Calculated properties

DFT (r2SCAN) predicts that the (0001) surface of TlO (R-3m) has an IP of 4.99 eV.
DFT (r2SCAN) gives RhTiSbO6 (P42nm, tetragonal) (temperature: 300) a lattice thermal conductivity along the most conductive direction at 300 K (BTE, r2SCAN) of 21.48 W/m-K, a κL (avg., isotopically pure, 300 K, r2SCAN-BTE) of 20.62 W/m-K, a four-phonon scattering rate of heat-carrying phonons normalized to their total rate at 300 K (Boltzmann equation, r2SCAN functional) of 3.2 %, a phonon mean free path at 50% cumulative lattice thermal conductivity at 300 K (BTE, r2SCAN) of 90.9 nm, an aa component of the lattice thermal conductivity tensor at 300 K (BTE with r2SCAN force constants) of 19.90 W/m-K and a component of the lattice thermal conductivity tensor along b at 300 K (DFT-r2SCAN, BTE) of 19.90 W/m-K.
DFT (r2SCAN) gives MgIn2Se3 (P3m1, trigonal) a magnetic moment of 0.00 μB per atom.
hybrid DFT (HSE06) predicts that Mg5SeS4 (I4/mmm, tetragonal) has a computed minimum direct band gap of 3.66 eV and a computed band-gap energy (incl. SOC) of 3.43 eV.